First-principles data

According to one-shot HSE06 on r2SCAN+rVV10 orbitals and geometries, a free-standing (011) slab of monoclinic (P21/c) ZrO₂ with 8 cation layers (with 1 NH3 taken up on each face per 38 Å² cell) (remark: not checked against measurements; sensitive to the arrangement of H; the k-mesh can miss a band edge) has a mean IE of the two faces of 6.61 eV, an EA (average of both surfaces) of 1.41 eV and a calculated band-gap energy (counting any surface states) of 5.20 eV.
At the one-shot HSE06 on r2SCAN+rVV10 orbitals and geometries level, a free-standing (010) film of 6 cation layers cut from monoclinic (P21/c) HfO2 (1×2 cell, bare) (remark: not checked against measurements; the k-mesh can miss a band edge) shows a mean IE of the two faces of 9.11 eV, an EA (average of both surfaces) of 3.48 eV and a calculated band-gap energy (counting any surface states) of 5.64 eV.
At the r2SCAN+rVV10 level, a free-standing (112) film of 8 cation layers cut from tetragonal (P42/nmc) Hf0.5Zr0.5O2 (indexed on a 3.6 × 3.6 × 5.2 Å cell, Hf and Zr in alternate planes, with 3 HF taken up on each face per 37 Å² cell) (remark: the same calculation in HSE06 missed its lab check; it may have no barrier to the lower form; sensitive to the arrangement of H; only metastable; the k-mesh can miss a band edge) shows an IE from the bulk valence band edge (two-face mean) of 7.86 eV.